r2SCAN gives Pu-site La (LaPu) in PuCl$_3$ (P6$_3$/m) (1 of 6 replaced) a net spin magnetisation per cell of 25 μ_B and a largest single-site spin moment (m$_{max}$) of 4.997 μ_B.
HSE06 predicts that S-site Br (BrS) (next to 2 Ba, 3 K and 1 Th) in K$_2$BaThS$_4$ (P2/m) (1 of 16 replaced) (remark: doubtful) has a net spin magnetisation per cell of 0.000 μ_B and a largest single-site spin moment (m$_{max}$) of 0.000 μ_B.
PBEsol predicts that Cd-site Cu (CuCd) in CdInGaO$_4$ (Cm) (1 of 4 replaced) has a net spin magnetisation per cell of 1.062 μ_B and a largest single-site spin moment (m$_{max}$) of 0.622 μ_B.
LDA gives Co-site Zr (ZrCo) in inverse Heusler Fe$_2$CoGe (1 of 8 replaced) (remark: doubtful) a net spin magnetisation per cell of 39.19 μ_B.
r2SCAN predicts that O-site N (NO) (5-fold site) in RbLiCrO$_4$ (P6$_3$) (1 of 24 replaced) has a net spin magnetisation per cell of 1 μ_B and a largest single-site spin moment (m$_{max}$) of 0.592 μ_B.
PBEsol predicts that Sn-site Al (AlSn) in Ag$_2$MnSnS$_4$ (I-4) (1 of 4 replaced) (remark: doubtful) has a net spin magnetisation per cell of 0.001 μ_B and a largest single-site spin moment (m$_{max}$) of 3.847 μ_B.
r2SCAN+D3(BJ) gives Ge-site Sc (ScGe) in GeS$_2$ (P4$_2$/nmc) (1 of 8 replaced) (remark: doubtful: the moment doesn't fit the electron count, so bands are partly filled on this k-mesh) a net spin magnetisation per cell of 0.777 μ_B and a largest single-site spin moment (m$_{max}$) of 0.100 μ_B.
revTPSS predicts that Nb substituting for Hf in RaSrHfSnO6 (F-43m) (1 in 4) has a net spin magnetisation per cell of 1 μ_B and a largest single-site spin moment (m$_{max}$) of 0.714 μ_B.
HSE06 gives Y substituting for U in LiUN2 (I41/amd) (12.5% Y) a net spin magnetisation per cell of 5 μ_B and a largest single-site spin moment (m$_{max}$) of 1.054 μ_B.
HSE06 predicts that a neutral missing O atom (VO) (next to 2 Mg and 4 Ni) in Mg$_5$CuNi$_2$O$_8$ (P4/mmm) (supercell size: 32 atoms) has a net spin magnetisation per cell of 8.072 μ_B and a largest single-site spin moment (m$_{max}$) of 1.630 μ_B.
PBEsol gives Ru substituting for In (site 4 of 4) in In6P5As (Pmm2) (1 in 12) (remark: doubtful) a net spin magnetisation per cell of 0.223 μ_B and a largest single-site spin moment (m$_{max}$) of 0.083 μ_B.
PBEsol gives a neutral Cl interstitial (Cl$_{i}$) in AgTaCl$_6$ (R-3) (supercell size: 32 atoms) a net spin magnetisation per cell of 1 μ_B and a largest single-site spin moment (m$_{max}$) of 0.145 μ_B.
r2SCAN+rVV10 gives Hg-site Mn (MnHg) in cinnabar-type HgO (1 of 12 replaced) (remark: doubtful: the moment doesn't fit the electron count, so bands are partly filled on this k-mesh) a net spin magnetisation per cell of 4.654 μ_B and a largest single-site spin moment (m$_{max}$) of 3.841 μ_B.
r2SCAN gives a neutral Na vacancy in NaCrSi2O6 (C2/c) (40-atom cell) a net spin magnetisation per cell of 11 μ_B and a largest single-site spin moment (m$_{max}$) of 2.487 μ_B.
PBEsol predicts that a neutral missing P atom (VP) (site 2 of 2) in beta-KP$_2$SbSe$_6$ (P2$_1$) (supercell size: 40 atoms) has a net spin magnetisation per cell of 1 μ_B and a largest single-site spin moment (m$_{max}$) of 0.344 μ_B.
WC predicts that Sn-site Sc (ScSn) in ilmenite-type ZnSnO$_3$ (R-3) (doped with 25% scandium) has a net spin magnetisation per cell of 1 μ_B and a largest single-site spin moment (m$_{max}$) of 0.066 μ_B.
r2SCAN gives Cl-site S (SCl) in Ba$_4$As$_2$ClI (P2/m) (1 of 4 replaced) a net spin magnetisation per cell of 1 μ_B and a largest single-site spin moment (m$_{max}$) of 0.368 μ_B.
r2SCAN gives Se-site Te (TeSe) in perovskite CuSeO$_3$ (doped with 12.5% tellurium) a net spin magnetisation per cell of 8 μ_B and a largest single-site spin moment (m$_{max}$) of 0.656 μ_B.
PBEsol+D3(BJ)-ATM gives Pu-site Hf (HfPu) in C15 PuAl$_2$ (1 of 16 replaced) (remark: doubtful: the moment doesn't fit the electron count, so bands are partly filled on this k-mesh) a net spin magnetisation per cell of 5.423 μ_B and a largest single-site spin moment (m$_{max}$) of 4.790 μ_B.
PBEsol gives a neutral Hg vacancy in HgCr2O4 (I41/amd) (28-atom cell) a net spin magnetisation per cell of 0.001 μ_B and a largest single-site spin moment (m$_{max}$) of 2.250 μ_B.
r2SCAN+rVV10 gives Zn substituting for Co in Sc3Co2Pd (P4/mmm) (1 in 8) (remark: doubtful) a net spin magnetisation per cell of 3.173 μ_B.
PBEsol predicts that Li substituting for Pt in 1T-PtS2 (P-3m1) (1 in 9) (remark: doubtful) has a net spin magnetisation per cell of 0.391 μ_B and a largest single-site spin moment (m$_{max}$) of 0.051 μ_B.
Hartree-Fock gives Ta substituting for Cu in Cu2CdSiS4 (Pmn21) (1 in 8) a net spin magnetisation per cell of 2 μ_B and a largest single-site spin moment (m$_{max}$) of 1.045 μ_B.
PBEsol gives As-site Ge (GeAs) (site 1 of 2) in Al$_7$P$_5$As$_2$ (R3m) (1 of 8 replaced) (remark: doubtful: the moment doesn't fit the electron count, so bands are partly filled on this k-mesh) a net spin magnetisation per cell of 0.556 μ_B and a largest single-site spin moment (m$_{max}$) of 0.114 μ_B.